Computed values

When MgCNi3 (Pm-3m) (+0.8% uniaxial strain along [001]) is calculated with LAK, the density of electronic states g(E) within roughly 0.2 eV on either side of the Fermi level is 0.876 states/eV per atom.
We ran DFT-PBE on Li2AgNbO4 (#187) and found that its density of electronic states g(E) within roughly 0.2 eV on either side of the Fermi level is 0.187 states/eV per atom.
We ran r2SCAN+rVV10 on TaInSe2 (P-6m2) (on the lattice of TaInS2) and found that its density of electronic states g(E) within roughly 0.2 eV on either side of the Fermi level is 0.286 states/eV per atom and its average Fermi velocity is 4.028 10⁵ m/s.
When TaW4Nb3 (Cmmm) is calculated with PW91, the density of electronic states g(E) within roughly 0.2 eV on either side of the Fermi level is 0.697 states/eV per atom.
When ZrTa2TiSi4 (Pmm2) (+1.5% uniaxial strain along [010]) is calculated with revPBE, the density of electronic states g(E) within roughly 0.2 eV on either side of the Fermi level is 0.550 states/eV per atom.
When rutile NbO2 is calculated with optB88-vdW, the density of electronic states g(E) within roughly 0.2 eV on either side of the Fermi level is 0.485 states/eV per atom.
We ran DFT-PBE on L12 Pd3Fe (#221) and found that its density of electronic states g(E) within roughly 0.2 eV on either side of the Fermi level is 0.901 states/eV per atom, its average Fermi velocity is 2.754 10⁵ m/s, its spin polarisation in the vicinity of the Fermi level is -52.37 % and its largest on-site spin moment is 3.297 Bohr magnetons. In experiments on it, the ordered moment is 2.86 μB (Cu3Au type, for Fe).
When theta-TaN (#187) ((0001) in-plane biaxial strain of +1.5%, no out-of-plane cell relaxation) is calculated with PBE+SOC, the density of electronic states g(E) within roughly 0.2 eV on either side of the Fermi level is 0.023 states/eV per atom.
When ThPb3 (#221) is calculated with DFT-PBEsol (remark: doubtful), the density of electronic states g(E) within roughly 0.2 eV on either side of the Fermi level is 0.846 states/eV per atom and the average Fermi velocity is 5.491 10⁵ m/s.
When KMnO2 (#122) is calculated with DFT-PBE (remark: doubtful), the density of electronic states g(E) within roughly 0.2 eV on either side of the Fermi level is 0.247 states/eV per atom.
When PtAl (P-6m2) is calculated with DFT (LDA), the density of electronic states g(E) within roughly 0.2 eV on either side of the Fermi level is 0.257 states/eV per atom and the average Fermi velocity is 9.434 10⁵ m/s.
When ordered Ga2Se0.5Te2.5 (#8) (in the unit cell of Sb4SeTe5) is calculated with DFT (r2SCAN) (remark: doubtful), the density of electronic states g(E) within roughly 0.2 eV on either side of the Fermi level is 0.386 states/eV per atom.
We ran DFT (LDA) on PbGeCSe (#156) (in the unit cell of PbSnCSe) (remark: doubtful) and found that its density of electronic states g(E) within roughly 0.2 eV on either side of the Fermi level is 0.198 states/eV per atom.
We ran DFT-PBE on PtBi (P63/mmc) (on the lattice of PtSn) and found that its density of electronic states g(E) within roughly 0.2 eV on either side of the Fermi level is 0.442 states/eV per atom and its average Fermi velocity is 8.605 10⁵ m/s.
We ran DFT-PBEsol on TaNb3 (Fm-3m) (+2% biaxial strain in the (001) plane, other dimensions held) and found that its density of electronic states g(E) within roughly 0.2 eV on either side of the Fermi level is 1.511 states/eV per atom, its average Fermi velocity is 5.164 10⁵ m/s, its strain energy Es is 16.58 meV atom⁻¹ and its average in-plane normal stress (+ tensile, − compressive) is 7.764 GPa.
When EuZn2PAs (P3m1) (+1.2% shear strain between [11-20] and [1-100]) is calculated with DFT-PBE (remark: doubtful), the density of electronic states g(E) within roughly 0.2 eV on either side of the Fermi level is 0.363 states/eV per atom and the spin polarisation in the vicinity of the Fermi level is 84.92 %.
When Ti3VO6 (#6) is calculated with SCAN, the density of electronic states g(E) within roughly 0.2 eV on either side of the Fermi level is 0.295 states/eV per atom, the spin polarisation in the vicinity of the Fermi level is -30.02 % and the largest on-site spin moment is 1.386 Bohr magnetons.
When AuAg2Sb2 (#164) (under 2 GPa pressure) is calculated with revPBE+D3(BJ), the density of electronic states g(E) within roughly 0.2 eV on either side of the Fermi level is 0.373 states/eV per atom.
We ran DFT-PBE on NiCo2Si (#225) and found that its density of electronic states g(E) within roughly 0.2 eV on either side of the Fermi level is 1.261 states/eV per atom, its average Fermi velocity is 2.262 10⁵ m/s, its spin polarisation in the vicinity of the Fermi level is -55.54 % and its largest on-site spin moment is 0.915 Bohr magnetons.
When dhcp Fe is calculated with r2SCAN+rVV10 (remark: doubtful), the density of electronic states g(E) within roughly 0.2 eV on either side of the Fermi level is 1.573 states/eV per atom and the average Fermi velocity is 2.906 10⁵ m/s.
We ran LDA (VWN) on CdMgAuSn (F-43m) and found that its density of electronic states g(E) within roughly 0.2 eV on either side of the Fermi level is 0.470 states/eV per atom and its average Fermi velocity is 10.21 10⁵ m/s.
When a two-dimensional structure of FeSe (isotropic in-plane strain of +1%) is calculated with WC (remark: doubtful), the density of electronic states g(E) within roughly 0.2 eV on either side of the Fermi level is 0.675 states/eV per atom.
We ran DFT-PBEsol on TiMoRh3Co3 (#99) ((001) biaxial strain, ε = +0.8%) and found that its density of electronic states g(E) within roughly 0.2 eV on either side of the Fermi level is 0.823 states/eV per atom, its strain energy Es is 2.134 meV atom⁻¹ and its average in-plane normal stress (+ tensile, − compressive) is 3.286 GPa.
We ran MS2 on NiCuAl3 (#156) (applied [1-100]–[0001] shear of +3.6%) and found that its density of electronic states g(E) within roughly 0.2 eV on either side of the Fermi level is 0.199 states/eV per atom.
We ran DFT (r2SCAN) on rock-salt InP and found that its density of electronic states g(E) within roughly 0.2 eV on either side of the Fermi level is 0.510 states/eV per atom and its average Fermi velocity is 6.998 10⁵ m/s.
When VPbO4 (#65) is calculated with DFT-PBEsol (remark: not the ground state), the density of electronic states g(E) within roughly 0.2 eV on either side of the Fermi level is 0.261 states/eV per atom, the spin polarisation in the vicinity of the Fermi level is 37.13 % and the largest on-site spin moment is 0.718 Bohr magnetons.
When CdSn4S2Te3 (#107) (under 1 GPa pressure) is calculated with DFT-PBEsol, the density of electronic states g(E) within roughly 0.2 eV on either side of the Fermi level is 0.202 states/eV per atom.
When GdPtHgAg (F-43m) is calculated with DFT-PBE, the density of electronic states g(E) within roughly 0.2 eV on either side of the Fermi level is 0.578 states/eV per atom, the average Fermi velocity is 6.144 10⁵ m/s, the spin polarisation in the vicinity of the Fermi level is -0.37 % and the largest on-site spin moment is 6.797 Bohr magnetons.
We ran DFT-PBEsol on hcp Al (P63/mmc) and found that its density of electronic states g(E) within roughly 0.2 eV on either side of the Fermi level is 0.408 states/eV per atom and its average Fermi velocity is 14.94 10⁵ m/s.
When CaInAs (#194) is calculated with DFT-PBE (remark: doubtful), the density of electronic states g(E) within roughly 0.2 eV on either side of the Fermi level is 0.508 states/eV per atom.
When NbMoCN (#5) ((001) in-plane biaxial strain of -3%, no out-of-plane cell relaxation) is calculated with DFT-PBEsol, the density of electronic states g(E) within roughly 0.2 eV on either side of the Fermi level is 0.166 states/eV per atom, the strain energy Es is 55.52 meV atom⁻¹ and the average in-plane normal stress (+ tensile, − compressive) is -30.18 GPa.
We ran DFT (LDA) on PtNiSi (F-43m) and found that its density of electronic states g(E) within roughly 0.2 eV on either side of the Fermi level is 0.576 states/eV per atom and its average Fermi velocity is 6.971 10⁵ m/s.